We ran optB88-vdW on Pt1 S6 Sn2 in C2/m (remark: doubtful: it includes the strain energy of another functional's geometry) and found that its formation energy per atom is -0.57 eV atom⁻¹.
When Al1 As1 In3 N2 P1 in P1 is calculated with r²SCAN, the crystal density is 4.891 g cm⁻³, the avg. NN distance rNN is 2.161 Å, the length of lattice vector a is 7.291 Å, the unit-cell parameter b is 7.293 Å, the lattice parameter c is 8.278 Å and the mean separation ⟨d⟩ between arsenic and its 4 closest neighbors is 2.580 Å.
We ran BEEF-vdW on Bi2 Sr6 Zn1 in P-62m (remark: doubtful: it includes the strain energy of another functional's geometry) and found that its formation energy per atom is -0.52 eV atom⁻¹.
We ran HSE06+D3(BJ) on a neutral oxygen interstitial defect in Br4 Rb1 S1 Ta1 in C2 (28-atom supercell, referenced to the pure elements) (remark: doubtful: it includes the strain energy of another functional's geometry) and found that its formation enthalpy is -1.06 eV.